Computed values

Task: estimate the DFT (r2SCAN) result for Ba<sub>2</sub>Mg<sub>4</sub>AgIn<sub>3</sub> [P-4m2].
Answer: nearest-neighbour Mg–Ag distance 2.85 Å, nearest-neighbour Mg–In distance 2.85 Å and nearest-neighbour Ba–In distance 3.79 Å

Task: estimate the r2SCAN+rVV10 result for C14H14CdN6O3S2 [C2/c].
Answer: nearest-neighbour C–S distance 1.63 Å and nearest-neighbour Cd–N distance 2.31 Å

Task: estimate the r2SCAN+U result for ThPu2F11 [Ibam].
Answer: nearest-neighbour Pu–F distance 2.22 Å and nearest-neighbour Th–F distance 2.33 Å

Q: What does DFT (r2SCAN) give for TaVMn<sub>4</sub> [F-43m]?
A: The closest Mn–Mn contact distance is 2.41 Å, the nearest-neighbour Ta–Mn distance is 2.85 Å and the nearest-neighbour V–Mn distance is 2.85 Å.